Within r²SCAN, zinc blende Ga0.75Sc0.25N with Y on 4.17% of the cation sites (stress-free, one quasi-random Ga34Sc12Y2N48 cell) (remark: not checked against measurements) is found to have an energy relative to the wurtzite phase of 64.1 meV per formula unit.
Within r²SCAN, rock salt Zn0.67Mg0.33O with uncompensated vacancies on 6.25% of the O sites (unstressed, disorder represented by a single Zn32Mg16O45 quasirandom cell) (remark: the same calculation in r2SCAN+rVV10 missed its lab check) is found to have an energy relative to the wurtzite phase of 96.0 meV per formula unit.
Within r²SCAN, planar-constrained hexagonal h-AlN with 12.5% of the cations replaced by B and 12.5% by Y (unstressed, disorder represented by a single Al36B6Y6N48 quasirandom cell) (remark: not checked against measurements) is found to have an energy relative to the wurtzite phase of 283.1 meV per formula unit.
layered hexagonal AlN (layers constrained to be planar) co-doped with 2.08% Be on the cation sublattice and 2.08% O on the anion sublattice (unstressed, disorder represented by a single Al47BeN47O quasirandom cell) was studied in HSE06 on r²SCAN+rVV10 geometries (remark: not checked against measurements), where its energy relative to the wurtzite phase equals 218.6 meV per formula unit.
Within HSE06 on r²SCAN+rVV10 geometries, planar-constrained hexagonal h-GaN with 8.33% of the cations replaced by Zn and 8.33% by Hf (unstressed, disorder represented by a single Ga40Zn4Hf4N48 quasirandom cell) (remark: not checked against measurements) is found to have an energy relative to the wurtzite phase of 363.7 meV per formula unit.
Within r²SCAN+rVV10, sphalerite-type AlN with Sc occupying 29.2% of the cation sublattice (unstressed, disorder represented by a single Al34Sc14N48 quasirandom cell) (remark: not checked against measurements) is found to have an energy relative to the wurtzite phase of 106.9 meV per formula unit.
Within HSE06 on r²SCAN+rVV10 geometries, layered hexagonal AlN (layers constrained to be planar) co-doped with 8.33% Ca on the cation sublattice and 8.33% O on the anion sublattice (unstressed, disorder represented by a single Al44Ca4N44O4 quasirandom cell) (remark: not checked against measurements) is found to have an energy relative to the wurtzite phase of 205.7 meV per formula unit.